First-principles data

CdTe (F-43m), in shear on (001) along [100], other stresses relaxed / HSE06 on r²SCAN geometries (remark: the same calculation in r2SCAN missed its lab check) / ideal shear strength (estimated at r2SCAN's peak strain) 5.58 GPa